First-principles data

Calculations on Pt₂ScSi [P6₃/mmc, no. 194] with r2SCAN yield a calculated band gap of 0.0 eV.
Calculations on ThCs₂Cl₆ [P3̄m1, no. 164] with r²SCAN0 yield a calculated band gap of 7.5 eV.
With HSEsol, we obtain for Cu₄CaP₂ [P4₂/mnm, no. 136] a calculated band gap of 0.0 eV.
Calculations on LiVO2F2 [I41md] with r²SCAN+rVV10 yield a calculated band gap of 3.2 eV.
Calculations on Sc₂BPS₆ [R3, no. 146] with evGW0 yield a calculated band gap of 3.1 eV.
With r²SCAN+U, we obtain for gamma-CoV2O6 [P-1] a calculated band gap of 1.9 eV.
Calculations on TaNiPt2 [I4/mmm] with r2SCAN yield a calculated band gap of 0.0 eV.
Calculations on NdPS [Pnma] with r2SCAN (remark: 4f levels left out) yield a calculated band gap of 0.5 eV.
With HSE06, we obtain for Sr2LaF7 [P3m1] a calculated band gap of 8.6 eV.
With PBE, we obtain for Cu4FeS5 [P2] a calculated band gap of 0.0 eV.
Calculations on Rb2GeTe2S [C2/m] with HSEsol yield a calculated band gap of 2.2 eV.
Calculations on Cs2KScF6 [Fm-3m] with DD-r²SCANH with spin-orbit coupling yield a calculated band gap of 12.5 eV.
With r2SCAN, we obtain for GdCmO3 [P3m1] a calculated band gap of 3.3 eV.
Calculations on alpha-Ga₂O₃ [R3̄c, no. 167] with HSE06 yield a calculated band gap of 4.6 eV. As measured, it has a band gap of 5.1 eV (α, corundum).
Calculations on Ir₃OsY₂B₄ [C2, no. 5] with r2SCAN yield a calculated band gap of 0.0 eV.
Calculations on ZrS2Br2 [C2/m] with r²SCAN+rVV10 yield a calculated band gap of 1.7 eV.
With r²SCAN+rVV10, we obtain for Pb₂GeSiO₆ [R3, no. 146] a calculated band gap of 3.0 eV.
Calculations on Cs3LuAl2O6 [Fdd2] with HSE06 yield a calculated band gap of 5.3 eV.
With r2SCAN, we obtain for In₂CuPd₃Zr₂ [R3m, no. 160] a calculated band gap of 0.0 eV.
With r2SCAN, we obtain for CuB₉N₉I [P6̄, no. 174] a calculated band gap of 1.9 eV.
Calculations on Se3Br2 [C2/m] with HSE06 yield a calculated band gap of 2.2 eV.
Calculations on ZrPCl [Pmmn, no. 59] with HSE06 yield a calculated band gap of 0.7 eV.
Calculations on AlPO₄ [C222, no. 21] with HSE06 yield a calculated band gap of 7.4 eV. In experiments on AlPO4 (phase not stated), the optical gap is 8.1 eV.
Calculations on TcVCl₆ [P2/m, no. 10] with r²SCAN+U+rVV10 yield a calculated band gap of 0.0 eV.